Formula; Symmetry; Case; Method; Remark; Result; lab value
AlGaNAs; P3m1; neutral gallium monovacancy (4-fold site), 32-atom cell, chemical potentials of the pure elements; PET-OMAD-S (machine-learned potential); -; E_f 0.13 eV; -
NaGe2N3; Cmc2_1; silicon incorporated on the nitrogen sublattice (4-fold site), 1-in-18 replacement; GGA-PBE; -; "lattice parameter a 10.19 Å; length of lattice vector b 5.895 Å; c lattice constant 5.239 Å; ⟨d_NN⟩ (dopant site, 2-fold coordination) 2.291 Å; change in average atomic volume 4.097 %"; -
SnCdCl4; C2/m; -; HSE06@PBE; -; calculated VBM–CBM gap 3.76 eV; -
AlInPSb; P3m1; magnesium incorporated on the indium sublattice, 11.1% Mg doping; GGA-PBE; -; "lattice parameter a 4.208 Å; c lattice constant 7.197 Å; ⟨d_NN⟩ (dopant site, 4-fold coordination) 2.662 Å; change in average atomic volume -1.286 %"; -
ZnCu4; I4/m; (110) facet, 12.3 Å thick film; GGA-PBE; -; "mean nearest-neighbour (NN) spacing 2.527 Å; geometric slab thickness excluding atomic radii 11.19 Å; shortest interatomic distance d_min 2.468 Å"; -
NiFe; -; (001) film, about 9 Å thick ({10-10} on the underlying hexagonal axes); GGA-PBEsol; -; "D(E) averaged from about 0.2 eV below to about 0.2 eV above E_F 0.765 states/eV per atom; spin polarization around the Fermi energy -58.66 %; largest single-site spin moment (m_max) 2.834 Bohr magnetons"; -
Al4GaAs4Sb; R3m; (11-20) facet, 8.2 Å thick film; GGA-PBEsol; -; E_surf 0.70 J/m^2; -
MoNb; Cmmm; -; GGA-PBE; -; mean atomic volume 16.8 Å3/atom; -
AlF3; Cmcm; -; PBEsol+D3(BJ); doubtful: it includes the strain energy of another functional's geometry; enthalpy of formation -3.51 eV/atom; AlF3 (R-3c): formation enthalpy = -1510 kJ/mol
AlInSb2; Pmn2_1; neutral indium on the aluminum site, 32 atoms per supercell; GGA-PBEsol; -; "average displacement of first-nearest-neighbor atoms away from the defect site 0.120 Å; maximum change in position of a host atom 0.121 Å"; -
CoMnN2; R3m; (11-20) surface, 4.5 Å film; SevenNet-l3i5 (machine-learned potential); -; E_surf 1.09 J/m^2; -
HfTiC2; Pmmn; Mo substituting for Ti, 1 in 8; GGA-PBE; -; substitution energy E_sub 1.28 eV; -